Relaxed structures from a DFT study of the gas-phase ligand exchange PtF6 + SiH3N(CH3)2 → Pt(N(CH3)2)F5 + SiH3F

They can include metastable forms and fragments. Learned potentials proposed many of the starting structures.

The products' complex (2 C, 6 F, 9 H, 1 N, 1 Pt and 1 Si atoms, triplet), relaxed in ωB97X-D3(BJ):
20
pbc="F F F"
Pt 0.249 1.126 1.351
F 1.851 2.086 1.377
F 0.028 1.416 3.218
F 1.188 -0.451 1.704
F -1.363 0.165 1.315
F -0.696 2.695 0.98
F -0.464 -1.865 -0.661
C 1.739 0.342 -1.1
H 2.552 0.903 -0.615
H 1.835 -0.715 -0.793
H 1.79 0.422 -2.194
N 0.479 0.824 -0.609
C -0.616 1.09 -1.499
H -0.479 0.559 -2.45
H -1.557 0.797 -1.013
H -0.655 2.181 -1.673
Si -1.297 -2.703 0.451
H -2.69 -2.209 0.441
H -0.644 -2.545 1.764
H -1.252 -4.118 0.007

The reactants' complex (2 C, 6 F, 9 H, 1 N, 1 Pt and 1 Si atoms, triplet), relaxed in ωB97X-D3(BJ):
20
pbc="F F F"
Pt -1.682 0.764 1.491
F 0.291 0.685 1.408
F -1.585 2.543 2.007
F -1.617 0.181 3.25
F -3.564 0.829 1.568
F -1.725 1.28 -0.318
F -1.751 -1.027 0.896
C -0.108 -0.616 -1.862
H -1.083 -0.909 -1.435
H -0.219 0.342 -2.384
H 0.229 -1.406 -2.554
N 0.833 -0.496 -0.777
C 1.144 -1.691 -0.034
H 1.307 -2.533 -0.723
H 2.016 -1.527 0.611
H 0.267 -1.916 0.601
Si 1.598 1.119 -0.373
H 2.418 1.14 -1.631
H 2.558 0.986 0.733
H 0.674 2.253 -0.476

An intermediate (2 C, 6 F, 9 H, 1 N, 1 Pt and 1 Si atoms, triplet), relaxed in ωB97X-D3(BJ):
20
pbc="F F F"
Pt -0.91 -0.357 -0.73
F 0.979 -0.166 -1.229
F -1.397 1.666 -0.956
F -0.403 -0.055 1.133
F -2.764 -0.414 -0.252
F -1.406 -0.57 -2.562
F -0.595 -2.194 -0.507
C 2.478 0.554 1.097
H 3.355 0.404 1.75
H 2.703 1.269 0.291
H 1.607 0.927 1.669
N 2.09 -0.668 0.52
C 1.936 -2.006 0.917
H 2.801 -2.315 1.531
H 0.988 -2.07 1.485
H 1.825 -2.633 0.021
Si -3.048 2.023 -1.018
H -2.946 3.435 -1.46
H -3.595 1.967 0.345
H -3.699 1.203 -2.045
